With PBE0@PBE, we obtain for a sheet of MoWS2Te2 (remark: doubtful) an electron affinity of 4.10 eV. With DFT (r2SCAN), we obtain for a titanium monosilicide(010) slab [Cmmm, No. 65] (4.1 Å film) (remark: doubtful: it includes the strain energy of another functional's geometry) an E<sub>surf</sub> of 1.04 J/m2. With DFT (PBEsol), we obtain for Ga substituting for Si (next to 3 Si and 1 Sn) in ordered Si<sub>0.5</sub>Sn<sub>0.5</sub> [R3m, No. 160] (6.25% Ga) a density of states within about 0.4 eV of the Fermi energy of 0.104 states/eV per atom. Calculations on WMoO6 [Pmn21] with rev-vdW-DF2 yield a V/N of 12.7 Å^3/atom. Calculations on a two-dimensional structure of TaWS<sub>2</sub>Se<sub>2</sub> [Cm, No. 8] (1 layer) with PBE+D3(BJ) yield a density of states within about 0.2 eV of the Fermi energy of 0.582 states/eV per atom. Calculations on a neutral Ga monovacancy in Sr<sub>2</sub>GaSbO<sub>6</sub> [P4/mbm, No. 127] (40-atom cell) with DFT (PBEsol) yield an average outward displacement of the defect's nearest neighbors of 0.109 Å and a greatest distance moved by any host atom of 0.139 Å. Calculations on CdCl2-type cobalt(II) chloride [R-3m, No. 166] with PBE+U yield a magnetic moment of 1.00 μB per atom. With DFT (PBEsol), we obtain for a neutral W-on-Mo antisite in WMo2TaN4 [P-6m2] (32-atom cell) a density of states within about 0.4 eV of the Fermi energy of 0.331 states/eV per atom.